Simulation summary

monoclinic zirconium(IV) oxide, Si–O defect pair (Si_Zr–O_i), in its lowest form at each charge | r2SCAN (remark: not checked against measurements) | (0/2−) defect level above the top of the valence band 1.53 eV | pressure derivative of the (0/-2) level position above the valence-band maximum -6 meV/GPa | pressure coefficient of E_C − ε(0/-2) 7 meV/GPa
germanium-I, C–H defect pair (C_Ge–H_i), in its lowest form at each charge | DD-r2SCAN | (0/−) defect level above the top of the valence band 0.44 eV | pressure derivative of the (0/-1) level position above the valence-band maximum -29 meV/GPa | pressure coefficient of E_C − ε(0/-1) 77 meV/GPa
wurtzite gallium mononitride, Se substituting for N | HSE06 + a hydrogenic model with r2SCAN's band mass (remark: the host's gap may be too narrow; this method missed its lab check) | (+/0) defect level above the top of the valence band 3.19 eV | (+/0) defect level below the bottom of the conduction band 0.03 eV
monoclinic YAl3N4 (space group Cm, No. 8), Sb substituting for Y, an ordered alloy | G0W0 from r2SCAN + r2SCAN relaxation energies (remark: the host's gap may be too narrow; not converged with the cell's size; not checked against measurements) | (2+/+) defect level above the top of the valence band 2.65 eV | (+/0) defect level above the top of the valence band 2.77 eV
hexagonal boron nitride, As substituting for B | DD-RSH-CAM | (0/2−) defect level above the top of the valence band 6.08 eV | (0/2−) defect level below the bottom of the conduction band 0.65 eV
diamond cubic Si (space group Fd-3m), Li on Si's site | HSE06 | (+/0) defect level above the top of the valence band 0.18 eV | (+/0) defect level below the bottom of the conduction band 0.96 eV | (0/−) defect level above the top of the valence band 0.58 eV | (0/−) defect level below the bottom of the conduction band 0.56 eV [experiment: Si (diamond, Fd-3m): defect level below the conduction band = 0.033 eV (for Li, donor)]
monoclinic hafnium(IV) oxide (space group P21/c, No. 14), oxygen divacancy (Vac_O–Vac_O), in its lowest form at each charge | r2SCAN (remark: the pair may not be bound; its two charges lie on unlike sites or axes; not checked against measurements) | (3+/2+) defect level above the top of the valence band 2.75 eV | pressure derivative of the (+3/+2) level position above the valence-band maximum -3 meV/GPa | pressure coefficient of E_C − ε(+3/+2) 8 meV/GPa
zinc-blende Ge0.5Si0.5 (space group F-43m, No. 216), Re substituting for Si | r2SCAN with HSE06 band edges (remark: spin-orbit coupling matters here, and is left out; less sure for a partly filled d or f shell) | (+/0) defect level above the top of the valence band 0.12 eV | (+/0) defect level below the bottom of the conduction band 0.98 eV | (0/−) defect level above the top of the valence band 0.41 eV | (0/−) defect level below the bottom of the conduction band 0.68 eV